AgAl2PS6 (Fdd2) by HSE06 => theoretical smallest valence-to-conduction band separation at the same k-point 3.74 eV, theoretical electronic band gap E$_g$ with SOC included 3.51 eV, density ρ 2.81 g/cm³, signed distance to the hull of all other phases (positive above) 45 meV/atom
orthorhombic Na$_2$GeO$_3$ (Cmc2$_1$) by r2SCAN => theoretical smallest valence-to-conduction band separation at the same k-point 4.01 eV
monoclinic ZnSiO$_2$(OH)$_2$ (C2) by HSE06 => theoretical smallest valence-to-conduction band separation at the same k-point 6.29 eV
cubic Al$_4$Sb$_3$As (P$\bar{4}$3m) by HSE06 => theoretical smallest valence-to-conduction band separation at the same k-point 1.57 eV
Rh$_2$O$_3$(II) by HSE06 => theoretical smallest valence-to-conduction band separation at the same k-point 2.54 eV [measured: Rh2O3 (III, Pbca): band gap 1.2 eV]
rhombohedral LuSc$_3$O$_6$ (lutetium scandium oxide) (R3) by HSE06 => theoretical smallest valence-to-conduction band separation at the same k-point 6.29 eV
tetragonal LiBe$_2$InTe$_4$ (lithium beryllium indium telluride) (I$\bar{4}$2m) by HSE06 => theoretical smallest valence-to-conduction band separation at the same k-point 2.69 eV, theoretical electronic band gap E$_g$ with SOC included 1.77 eV
orthorhombic MgZn$_2$Be$_3$Te$_6$ (magnesium zinc beryllium telluride) (Pna2$_1$) by HSE06 => theoretical smallest valence-to-conduction band separation at the same k-point 2.91 eV